Compound, Space group, System, Method, Remark, Result
HgZn5Te6, Cm, "(010) surface, 6.5 Å film", HSE06@PBE, -, theoretical band gap 2.2 eV
(112̄0)-oriented Y₂CH₂ surface, "P3̄m1, #164", 5.4 Å slab, revPBE, -, density of states within about 0.2 eV of the Fermi level 0.246 states/eV per atom
Cd₂ClP, "P3m1, #156", "nanosheet, 1L", r²SCAN+D3(BJ), -, theoretical smallest direct gap 0.151 eV
Mo₃ReS₈, "Pm, #6", -, PBE+D3(BJ), -, lattice constant a 6.259 Å; lattice constant b 3.134 Å; lattice constant c 10.86 Å; density 5.948 g/cm³; mean distance to the nearest neighbour 2.393 Å; β of the conventional cell 106.7 °
(101̄0)-oriented HfN surface, "P6₃/mmc, #194", 8.2 Å slab, GGA-PBE, -, density of states within about 0.2 eV of the Fermi level 0.356 states/eV per atom
NaLi3Ga4S8, P-4, -, PET-MAD-S 1.6 (machine-learned potential), -, formation energy -1.2 eV per atom
PbSe₂Sn, "R3̄m, #166", "neutral selenium-on-tin antisite (SeSn), pure-element reservoirs, 28-atom supercell", GGA-PBE, doubtful: it includes the strain energy of another functional's geometry, formation energy 2.0 eV
La3YZr4O14, R-3m, -, r²SCAN, -, mean electron effective mass 0.90 electron masses
Cd₂Pb₃SeTe₄, "R3̄m, #166", -, GGA-PBEsol, -, volume 30 Å³ per atom
Ge₂NiPd, "P2₁/m, #11", -, GGA-PBEsol, -, volume 15 Å³ per atom
Ir, -, "(111) film, about 11 Å thick, with Pd for the outermost Ir", GGA-PBEsol, -, work function 5.2 eV
(0001)-oriented Sn surface, "P6₃/mmc, #194", H-terminated 3.8 Å slab, r²SCAN, -, ionization potential 5.1 eV
(010)-oriented PbSiSn₂ surface, "P2₁/m, #11", 4.4 Å slab, LDA, doubtful: it includes the strain energy of another functional's geometry, surface energy 0.6 J/m²
(112̄0)-oriented GaInS₃ surface, "R3c, #161", 6.4 Å slab, HSE06@PBE, -, electron affinity 4.8 eV
In2GaB3N3P3, P31m, "neutral Ga-on-In antisite, 36-atom cell, from the pure elements", MACE-MPA-0 (machine-learned potential), -, formation energy -0.8 eV
ordered GaSe₀.₇₅S₀.₂₅, "P3m1, #156", "lead on the gallium site (PbGa) (site 3 of 4), 25% Pb doping", PBE+D3(BJ), doubtful, change in volume per atom 4.665 %